Simulation summary

Pd8PTe2 (C2/m) by r2SCAN → plasma frequency 3.68 eV, rms Fermi velocity 4.39 ×10⁵ m/s, resistivity times mean free path 16.8 ×10⁻¹⁶ Ω m², lowest plasma frequency 2.68 eV, highest plasma frequency 4.10 eV, resistivity times mean free path along best axis 13.9 ×10⁻¹⁶ Ω m²
BaLaPd2Sb2 (P-3m1) by r2SCAN+rVV10 → plasma frequency 3.24 eV, rms Fermi velocity 6.34 ×10⁵ m/s, resistivity times mean free path 30.8 ×10⁻¹⁶ Ω m², lowest plasma frequency 0.49 eV, highest plasma frequency 3.95 eV, resistivity times mean free path along best axis 20.7 ×10⁻¹⁶ Ω m²
Ca4AgAuN (Cmcm) by r2SCAN → plasma frequency 2.77 eV, rms Fermi velocity 4.84 ×10⁵ m/s, resistivity times mean free path 33.4 ×10⁻¹⁶ Ω m², lowest plasma frequency 2.54 eV, highest plasma frequency 2.88 eV, resistivity times mean free path along best axis 29.6 ×10⁻¹⁶ Ω m²
TaNiPd2 (Pmmn) by r2SCAN → plasma frequency 3.86 eV, rms Fermi velocity 4.02 ×10⁵ m/s, resistivity times mean free path 14.6 ×10⁻¹⁶ Ω m², lowest plasma frequency 3.14 eV, highest plasma frequency 4.18 eV, resistivity times mean free path along best axis 11.6 ×10⁻¹⁶ Ω m²